Calculations on C2H3F2NO [P21/c] with r²SCAN+rVV10 shifted to the HSE06 gap yield a refractive index extrapolated to infinite wavelength of 1.54, an ion-clamped dielectric constant of 2.38, an index of refraction at 589 nm of 1.55, a static electronic birefringence of 0.213, an optical birefringence at 589 nm of 0.227 and an Abbe number of 59.